{"formula": "(-111) face of bare monoclinic ZrO2", "case": "ordered monolayer of the sulfonic acid C6H6O3S (R-SO3H → RSO3* + H*, R = phenyl, H* on a surface anion), 2.25 molecules per nm², 1 per cell", "xc": "BEEF-vdW on rev-vdW-DF2 geometries", "remark": "this kind of calculation missed its lab check; such changes were mostly too negative", "work function shift relative to the uncoated surface, from the vacuum potential step in the absence of band bending [eV]": -0.06}
{"formula": "bare Al(111) substrate", "case": "ordered monolayer of the alcohol C18H38O (R-OH → RO* + ½ H2, R = octadecyl), 4.15 molecules per nm², 2 per cell", "xc": "BEEF-vdW on rev-vdW-DF2 geometries", "remark": "this kind of calculation missed its lab check; such changes were mostly too negative; a thicker slab binds a little more weakly", "overlayer-induced change in work function ΔW [eV]": -0.74}
{"formula": "bare rutile GeO2(110)", "case": "ordered monolayer of the thiol C18H38S (R-SH → RS* + H*, R = octadecyl, H* on a surface anion), 4.2 molecules per nm², 3 per cell", "xc": "BEEF-vdW on rev-vdW-DF2 geometries", "remark": "this kind of calculation missed its lab check; sensitive to the slab's thickness; such changes were mostly too negative; not every molecule is bonded to the surface; protons moved, so the layer isn't quite the equation's product", "work function shift relative to the uncoated surface, from the vacuum potential step in the absence of band bending [eV]": -1.49}
{"formula": "bare Cu(100)", "case": "ordered monolayer of the phosphonic acid C11H26NO3P (R-PO(OH)2 → RPO3H* + ½ H2, R = 11-aminoundecyl), 3.94 molecules per nm², 1 per cell", "xc": "r²SCAN+rVV10 on rev-vdW-DF2 geometries", "remark": "this kind of calculation missed its lab check; such changes were mostly too negative", "overlayer-induced change in work function ΔW [eV]": -2.42}
{"formula": "bare Ir(111)", "case": "ordered monolayer of the alkyne C20H38 (R-C≡CH → RCC* + ½ H2, R = octadecyl), 4.49 molecules per nm², 2 per cell", "xc": "BEEF-vdW on rev-vdW-DF2 geometries", "remark": "this kind of calculation missed its lab check; such changes were mostly too negative", "overlayer-induced change in work function ΔW [eV]": -2.07}
{"formula": "bare Au(111) substrate", "case": "ordered monolayer of the carboxylic acid C12H24O2 (R-COOH → RCOO* + ½ H2, R = undecyl), 5.49 molecules per nm², 2 per cell", "xc": "BEEF-vdW on rev-vdW-DF2 geometries", "remark": "this kind of calculation missed its lab check; such changes were mostly too negative; without the herringbone reconstruction", "overlayer-induced change in work function ΔW [eV]": -0.67}
{"formula": "pristine α-Al2O3(1-102)", "case": "ordered monolayer of the alcohol C18H38O (R-OH → RO* + H*, R = octadecyl, H* on a surface anion), 2.74 molecules per nm², 2 per cell", "xc": "r²SCAN+rVV10 on rev-vdW-DF2 geometries", "remark": "this kind of calculation missed its lab check; such changes were mostly too negative", "work function shift relative to the uncoated surface, from the vacuum potential step in the absence of band bending [eV]": -0.57}
{"formula": "bare Ni(111) substrate", "case": "ordered monolayer of the alkyne C10H18 (R-C≡CH → RCC* + ½ H2, R = octyl), 4.81 molecules per nm², 1 per cell", "xc": "optB88-vdW on rev-vdW-DF2 geometries", "remark": "this kind of calculation missed its lab check; such changes were mostly too negative; noisy by about 0.05 eV", "overlayer-induced change in work function ΔW [eV]": -1.45}
{"formula": "bare rutile SnO2(110)", "case": "ordered monolayer of the carboxylic acid C12H24O2 (R-COOH → RCOO* + H*, R = undecyl, H* on a surface anion), 4.66 molecules per nm², 2 per cell", "xc": "rev-vdW-DF2", "remark": "this kind of calculation missed its lab check; sensitive to the slab's thickness; such changes were mostly too negative; not every molecule is bonded to the surface; protons moved, so the layer isn't quite the equation's product", "work function shift relative to the uncoated surface, from the vacuum potential step in the absence of band bending [eV]": -2.08}
{"formula": "bare tetragonal SrTiO3(001), TiO2-ended", "case": "ordered monolayer of the phosphonic acid C8H19O3P (R-PO(OH)2 → RPO3H* + H*, R = octyl, H* on a surface anion), 4.95 molecules per nm², 3 per cell", "xc": "r²SCAN+rVV10 on rev-vdW-DF2 geometries", "remark": "this kind of calculation missed its lab check; such changes were mostly too negative; a proton has passed between the heads, so the equation gives their average form", "work function shift relative to the uncoated surface, from the vacuum potential step in the absence of band bending [eV]": -0.64}
{"formula": "bare Co(0001) substrate", "case": "ordered monolayer of the phosphonic acid C6H6F9O3P (R-PO(OH)2 → RPO3H* + ½ H2, R = 1H,1H,2H,2H-perfluorohexyl), 3.17 molecules per nm², 1 per cell", "xc": "r²SCAN+rVV10 on rev-vdW-DF2 geometries", "remark": "this kind of calculation missed its lab check; such changes were mostly too negative", "overlayer-induced change in work function ΔW [eV]": -0.28}
{"formula": "HfO2(001) (monoclinic), hydroxylated, 7.6 bridging OH·nm⁻²", "case": "ordered monolayer of the silanetriol C4H12O3Si (O-H* + R-Si(OH)3 → O-Si(OH)2R* + H2O, R = butyl), 3.79 molecules per nm², 1 per cell", "xc": "BEEF-vdW on rev-vdW-DF2 geometries", "remark": "this kind of calculation missed its lab check; such changes were mostly too negative; the silanes aren't cross-linked", "work function shift relative to the uncoated surface, from the vacuum potential step in the absence of band bending [eV]": -0.61}
{"formula": "bare Rh(111)", "case": "ordered monolayer of the phosphonic acid C12H11O3P (R-PO(OH)2 → RPO3H* + ½ H2, R = biphenyl-4-yl), 3.22 molecules per nm², 1 per cell", "xc": "rev-vdW-DF2", "remark": "this kind of calculation missed its lab check; such changes were mostly too negative", "overlayer-induced change in work function ΔW [eV]": -1.35}
{"formula": "pristine AlN(10-10)", "case": "ordered monolayer of the thiol C11H24S (R-SH → RS* + H*, R = undecyl, H* on a surface anion), 4.32 molecules per nm², 2 per cell", "xc": "rev-vdW-DF2", "remark": "this kind of calculation missed its lab check; such changes were mostly too negative", "work function shift relative to the uncoated surface, from the vacuum potential step in the absence of band bending [eV]": -0.47}
{"formula": "bare Ru(0001) substrate", "case": "ordered monolayer of the thiol C6HF5S (R-SH → RS* + ½ H2, R = pentafluorophenyl), 3.97 molecules per nm², 2 per cell", "xc": "r²SCAN+rVV10 on rev-vdW-DF2 geometries", "remark": "this kind of calculation missed its lab check; such changes were mostly too negative", "overlayer-induced change in work function ΔW [eV]": -0.18}
{"formula": "bare Ta(110) substrate", "case": "ordered monolayer of the carboxylic acid C13H10O2 (R-COOH → RCOO* + ½ H2, R = biphenyl-4-yl), 5.21 molecules per nm², 2 per cell", "xc": "optB88-vdW on rev-vdW-DF2 geometries", "remark": "this kind of calculation missed its lab check; such changes were mostly too negative; noisy by about 0.05 eV; a carboxylate has bent over, and binds through its carbon too", "overlayer-induced change in work function ΔW [eV]": -1.47}
{"formula": "bare Pt(111)", "case": "ordered monolayer of the phosphonic acid C8H19O3P (R-PO(OH)2 → RPO3* + H2, R = octyl), 4.28 molecules per nm², 2 per cell", "xc": "rev-vdW-DF2", "remark": "this kind of calculation missed its lab check; such changes were mostly too negative", "overlayer-induced change in work function ΔW [eV]": -1.58}
{"formula": "pristine ZrN(100)", "case": "ordered monolayer of the phosphonic acid C12H27O3P (R-PO(OH)2 → RPO3H* + ½ H2, R = dodecyl), 3.18 molecules per nm², 1 per cell", "xc": "optB88-vdW on rev-vdW-DF2 geometries", "remark": "this kind of calculation missed its lab check; such changes were mostly too negative; noisy by about 0.05 eV", "overlayer-induced change in work function ΔW [eV]": 0.21}
{"formula": "bare Pd(111)", "case": "ordered monolayer of the phosphonic acid C4H11O3P (R-PO(OH)2 → RPO3H* + ½ H2, R = butyl), 5.09 molecules per nm², 1 per cell", "xc": "rev-vdW-DF2", "remark": "this kind of calculation missed its lab check; r2SCAN+rVV10's magnetism here may be an artefact; such changes were mostly too negative", "overlayer-induced change in work function ΔW [eV]": -1.71}